Simulation summary

Task: estimate the r2SCAN+rVV10 with HSE06 band edges result for Im-3m Nb(110) on C2/c Ta2O5(110), fit 3 (remark: this method failed a lab check: a barrier's change between two metals on one substrate).
Answer: n-SBH 0.430 eV and p-SBH 4.26 eV

Task: estimate the r2SCAN+rVV10 with HSE06 band edges result for an Al (100) (Fm-3m) contact to MgSb2O6 (100) (P42/mnm) (remark: this method failed a lab check: a barrier's change between two metals on one substrate).
Answer: n-SBH -0.268 eV and p-SBH 3.54 eV

Q: What does r2SCAN+rVV10 with HSE06 band edges give for V (110)/GaSe monolayer (remark: the sheet didn't stay whole; this method failed a lab check: a barrier's change between two contacts, against spectra)?
A: The n-SBH is 1.48 eV and the p-SBH is 1.51 eV.

Q: What does r2SCAN+rVV10 with HSE06 band edges give for Im-3m Nb(110) on Pnma YScO3(100), fit 2 (remark: this method failed a lab check: a barrier's change between two metals on one substrate)?
A: The n-SBH is 1.74 eV and the p-SBH is 4.56 eV.

Q: What does r2SCAN+rVV10 with HSE06 band edges give for B2O3 (01−11) covered by Pb (001)?
A: The n-SBH is 2.77 eV.

Q: What does r2SCAN+rVV10 with HSE06 band edges give for a W (110) (Im-3m) contact to AlGa3N4 (010) (Cm) [wurtzite (11-20)] (remark: this method failed a lab check: a barrier's change between two metals on one substrate)?
A: The n-SBH is 1.38 eV and the p-SBH is 2.35 eV.

Q: What does r2SCAN+rVV10 with HSE06 band edges give for Ga (010)/SnSe2 monolayer (remark: the sheet didn't stay whole; this method failed a lab check: a barrier's change between two contacts, against spectra)?
A: The n-SBH is 0.324 eV and the p-SBH is 1.11 eV.

Q: What does r2SCAN+rVV10 with HSE06 band edges give for an Al (100) (Fm-3m) contact to SrBi2Ta2O9 (100) (Cmc21) (remark: this method failed a lab check: a barrier's change between two metals on one substrate)?
A: The n-SBH is 0.115 eV and the p-SBH is 3.62 eV.

Q: What does r2SCAN with HSE06 band edges give for CdZnTe2 (001) covered by CoSi2 (remark: this method failed a lab check: a barrier's change between two contacts on one III–V crystal; this method failed a lab check: a barrier's change between two nitrides or other such compounds on Si or Ge)?
A: The n-SBH is 1.09 eV and the p-SBH is 0.387 eV.

Q: What does r2SCAN+rVV10 with HSE06 band edges give for an Au (111) (Fm-3m) contact to TlAlF4 (001) (P4/mmm) (remark: this method failed a lab check: a barrier's change between two metals on one substrate)?
A: The n-SBH is 2.79 eV and the p-SBH is 2.47 eV.

Q: What does r2SCAN+rVV10 with HSE06 band edges give for a Sm (0001) (P63/mmc) contact to HgCdO2 (100) (C2/m) (remark: this method failed a lab check: a barrier's change between two metals on one substrate; 4f levels left out)?
A: The n-SBH is -0.0169 eV and the p-SBH is 1.87 eV.

Q: What does r2SCAN+rVV10 with HSE06 band edges give for Ir (111)/arsenene monolayer (remark: the sheet didn't stay whole; this method failed a lab check: a barrier's change between two contacts, against spectra)?
A: The n-SBH is 0.917 eV and the p-SBH is 1.19 eV.

Q: What does r2SCAN+rVV10 with HSE06 band edges give for an YSi2 (11-20) (P6/mmm) contact to GaAs (111)B (F-43m) (remark: this method failed a lab check: a barrier's change between two metals on one substrate)?
A: The n-SBH is 1.10 eV and the p-SBH is 0.205 eV.

Task: estimate the r2SCAN+rVV10 with HSE06 band edges result for a TiN (100) (Fm-3m) contact to PtS2 (0001) (P-3m1) (remark: this method failed a lab check: a barrier's change between two metals on one substrate).
Answer: n-SBH 0.431 eV and p-SBH 0.769 eV

Q: What does r2SCAN with hybrid band edges give for a-Al0.5P0.5O1.22N0.52 on top of GaN (remark: a learned potential made the glass; this method failed a lab check: barrier for electrons)?
A: The electron barrier height is 3.49 eV.

Task: estimate the r2SCAN with HSE06 band edges result for GaSb (110) covered by TiN (remark: this method failed a lab check: a barrier's change between two contacts on one III–V crystal; this method failed a lab check: a barrier's change between two nitrides or other such compounds on Si or Ge).
Answer: n-SBH 0.511 eV and p-SBH 0.0269 eV

Q: What does r2SCAN+rVV10 with HSE06 band edges give for Pb (111)/PtS2 monolayer (remark: this method failed a lab check: a barrier's change between two contacts, against spectra)?
A: The n-SBH is 0.790 eV and the p-SBH is 1.86 eV.

Task: estimate the r2SCAN+rVV10 with HSE06 band edges result for Cd(0001) on ZrO2(101) (tetragonal zirconia structure).
Answer: n-SBH 1.14 eV

Task: estimate the r2SCAN+rVV10 with HSE06 band edges result for a Ti (0001) (P63/mmc) contact to CaGa4O7 (110) (C2/c), fit 2 (remark: this method failed a lab check: a barrier's change between two metals on one substrate).
Answer: n-SBH 0.0783 eV and p-SBH 4.41 eV

Q: What does r2SCAN+rVV10 with HSE06 band edges give for Pt3Sn (111)/PtSe2 monolayer (remark: this method failed a lab check: a barrier's change between two contacts, against spectra)?
A: The n-SBH is 0.941 eV and the p-SBH is 0.800 eV.

Task: estimate the r2SCAN with HSE06 band edges result for Si (111) covered by Ti5Ge3.
Answer: n-SBH 0.409 eV and p-SBH 0.710 eV

Task: estimate the r2SCAN+rVV10 with HSE06 band edges result for monolayer WSSe (Se side down) on ZrC(100) (remark: this method failed a lab check: a barrier's change between two contacts, against spectra).
Answer: n-SBH 0.648 eV and p-SBH 1.28 eV

Task: estimate the r2SCAN+rVV10 with HSE06 band edges result for Cu (111)/GeS monolayer (remark: this method failed a lab check: a barrier's change between two contacts, against spectra).
Answer: n-SBH 0.980 eV and p-SBH 1.42 eV

Q: What does r2SCAN+rVV10 with HSE06 band edges give for a Nb (110) (Im-3m) contact to SrF2 (110) (Fm-3m), fit 2 (remark: this method failed a lab check: a barrier's change between two metals on one substrate)?
A: The n-SBH is 2.58 eV and the p-SBH is 6.49 eV.